Calculated properties

Q: What does r2SCAN with semicore states give for an O atom (bonded to 1 In and 2 Ga at 1.86 to 2.06 Å) in amorphous In-Ga-Zn oxide (In:Ga:Zn = 1:2:1) (defect-free, quenched sample 3) (remark: such values missed their lab check; a learned potential made the glass)?
A: The ¹⁷O NMR quadrupolar coupling parameter C_Q is 5.49 MHz.